crystal, case, method, remark, result
"loss of one H atom from adsorbed (CH3)3CNH2 to the Rh(111) surface, leaving CH3C(CH2)(CH3)NH2* and H*, at a PF3 precoverage of 3.0 per nm²", surface cell area 1.01 nm², harmonic transition-state theory on rev-vdW-DF2, "this method missed its lab check on clean surfaces' barriers; any barrier to entering the layer is left out; may be too fast, as any rise to the separated fragments isn't counted", "log10 of the reaction probability per collision from the gas (300 °C, if the layer doesn't block it) 0.0"
reaction Si3H8* → SiH3SiH2* + SiH3* on Si-terminated tetragonal WSi2(112) precovered with 14.5 Si per nm², surface cell area 1.24 nm², harmonic transition-state theory on optB88-vdW//rev-vdW-DF2, the same calculation in rev-vdW-DF2 missed its lab check on clean surfaces' barriers; the layer rearranges into a lower form than its reference; the search may have missed a lower arrangement of the layer, log10 of the reaction probability per collision from the gas (300 °C) -6.8
reaction Ru(dmpd)2* → Ru(CH3C(CH)CHC(CH2)CH3)(dmpd)* + H* on Ru(0001) precovered with 7.5 O per nm², "1.59 nm² cell, dmpd: 2,4-dimethylpentadienyl", harmonic transition-state theory on optB88-vdW//rev-vdW-DF2, "the same calculation in rev-vdW-DF2 missed its lab check on clean surfaces' barriers; any barrier to entering the layer is left out; may be too fast, as any rise to the separated fragments isn't counted", "log10 of the reaction probability per collision from the gas (300 °C, if the layer doesn't block it) 0.0"
the reaction CH3OH* → CH3O* + H* on Mo(110) precovered with 2.3 acac per nm², "1.75 nm² cell, acac: acetylacetonate", harmonic transition-state theory on rev-vdW-DF2, "this method missed its lab check on clean surfaces' barriers; the layer has a lower arrangement that the search missed; the barrier may be too high, as the path starts above the reactants' lowest state; any barrier to entering the layer is left out", "log10 of the reaction probability per collision from the gas (300 °C, if the layer doesn't block it) -0.4"
reaction Ni(CH2CHCH2)(Cp)* → Ni(CH2CHCH)(Cp)* + H* on Ni/Si-terminated NiSi(111) precovered with 4.3 I per nm², surface cell area 1.16 nm², harmonic transition-state theory on RPBE//rev-vdW-DF2, "the layer rearranges into a higher form than its reference, and a lower one may exist; any barrier to entering the layer is left out; may be too fast, as any rise to the separated fragments isn't counted", "log10 of the reaction probability per collision from the gas (300 °C, if the layer doesn't block it) -20.2"
reaction Ir(CH2CHCHCH2)(Cp)* → Ir(cyclo[CCHCHCHCH])(CH2CHCHCH2)* + H* on Ir(111) precovered with 7.4 O per nm², surface cell area 1.61 nm², harmonic transition-state theory on rev-vdW-DF2, "this method missed its lab check on clean surfaces' barriers; any barrier to entering the layer is left out; may be too fast, as any rise to the separated fragments isn't counted", "log10 of the reaction probability per collision from the gas (300 °C, if the layer doesn't block it) 0.0"
the reaction RuCp2* → Ru(cyclo[CCHCHCHCH])(Cp)* + H* on Al-terminated RuAl(100) precovered with 16.1 H per nm², 1.61 nm² cell, harmonic transition-state theory on RPBE//rev-vdW-DF2, "the barrier may be too high, as the path starts above the reactants' lowest state; the barrier may be too low, as DFT didn't follow the whole path; any barrier to entering the layer is left out; may be too fast, as any rise to the separated fragments isn't counted", "log10 of the reaction probability per collision from the gas (300 °C, if the layer doesn't block it) -7.8"
the reaction SiH3Cl* → SiH2Cl* + H* on Ni-terminated δ-Ni2Si(100) (axes b < a < c) precovered with 2.9 PF3 per nm², 1.05 nm² cell, harmonic transition-state theory on optB88-vdW//rev-vdW-DF2, the same calculation in rev-vdW-DF2 missed its lab check on clean surfaces' barriers, "log10 of the reaction probability per collision from the gas (300 °C, if the layer doesn't block it) 0.0"
surface step HCl_ads → Cl_ads + H_ads on Mo3Si(110) (Si-terminated) with 11.8 N per nm² preadsorbed, surface cell area 1.35 nm², harmonic transition-state theory on optB88-vdW//rev-vdW-DF2, "the same calculation in rev-vdW-DF2 missed its lab check on clean surfaces' barriers; the layer has a lower arrangement that the search missed; the surface itself rearranges; counts from the reactant's rearranged layer; the top may be too high, as its layer is in a higher form than the reactant's; may include a further rebuilding of the surface; the barrier may be far too high, as the top wasn't joined to the reactant; any barrier to entering the layer is left out; no saddle, as the path falls straight to the products", "log10 of the reaction probability per collision from the gas (300 °C, if the layer doesn't block it) -3.5"
reaction Cu(P(CH3)3)(acac)* → Cu(CH3C(O)CHC(CH2)O)(P(CH3)3)* + H* on Al-terminated θ-CuAl2(001) precovered with 5.5 CH3 per nm², "1.83 nm² cell, acac: acetylacetonate", harmonic transition-state theory on RPBE//rev-vdW-DF2, "the surface itself rearranges; the layer rearranges into a higher form than its reference, and a lower one may exist; may be too fast, as any rise to the separated fragments isn't counted", "log10 of the reaction probability per collision from the gas (300 °C, if the layer doesn't block it) -24.1"
the reaction Si2Cl6* → SiCl2SiCl3* + Cl* on Si-terminated C54-TiSi2(111) precovered with 8.8 Br per nm², 1.36 nm² cell, harmonic transition-state theory on r2SCAN+rVV10//rev-vdW-DF2, "the same calculation in rev-vdW-DF2 missed its lab check on clean surfaces' barriers; the layer has a lower arrangement that the search missed; the barrier may be too high, as the path starts above the reactants' lowest state; the surface itself rearranges; counts from the reactant's rearranged layer; the top may be too high, as its layer is in a higher form than the reactant's; the search may have missed a lower arrangement of the layer; may include a further rebuilding of the surface; the layer is metastable; the barrier may be too low, as DFT didn't follow the whole path; may be too fast, as any rise to the separated fragments isn't counted", "log10 of the reaction probability per collision from the gas (300 °C, if the layer doesn't block it) -30.9"
reaction SiH4* → SiH3* + H* on Si-terminated IrSi(011) (axes b < a < c) precovered with 2.5 CH2CHCH2 per nm², surface cell area 1.57 nm², harmonic transition-state theory on RPBE//rev-vdW-DF2, any barrier to entering the layer is left out, "log10 of the reaction probability per collision from the gas (300 °C, if the layer doesn't block it) -9.9"